Within DFT (PBE), YGaAl2N4 (Pm) is found to have an electron effective mass of 0.26 m₀.